First-principles data

At the r²SCAN+rVV10 level, PbMnSe₂ in I4₁/amd, #141 (on the lattice of CaMnSe2) shows a largest atomic spin magnetic moment of 4.363 μB.
At the PBE+U level, Na2Mn2Sb2O7 in P-3m1 shows a largest atomic spin magnetic moment of 4.000 μB.